DFT results

We ran PET-OMat-S (machine-learned potential) on Cu4Ni intermetallic [No. 139] and found that its bulk elastic modulus is 155 GPa. When Fe2CoPt3 intermetallic [No. 65] is calculated with EAM (force field), the bulk elastic modulus is 220 GPa.